[r2SCAN meta-GGA] Tl2K3O4 [C2/c]: minimum thallium–oxygen bond distance d_min = 2.21 Å, minimum potassium–oxygen bond distance d_min = 2.63 Å
[r²SCAN+rVV10] CuRhBa2N [P4/mmm]: minimum rhodium–nitrogen bond distance d_min = 1.89 Å, minimum barium–nitrogen bond distance d_min = 2.83 Å, minimum barium–copper bond distance d_min = 3.40 Å
[r2SCAN meta-GGA] SrGeOsO6 [C2]: minimum osmium–oxygen bond distance d_min = 1.85 Å, minimum germanium–oxygen bond distance d_min = 1.86 Å, minimum strontium–oxygen bond distance d_min = 2.50 Å
[r²SCAN+rVV10] C14H13N5OZn [P-1]: minimum carbon–hydrogen bond distance d_min = 1.08 Å, nearest-neighbour N–N distance = 1.15 Å, minimum carbon–nitrogen bond distance d_min = 1.28 Å, minimum carbon–oxygen bond distance d_min = 1.32 Å, nearest-neighbour C–C distance = 1.38 Å, minimum zinc–nitrogen bond distance d_min = 2.08 Å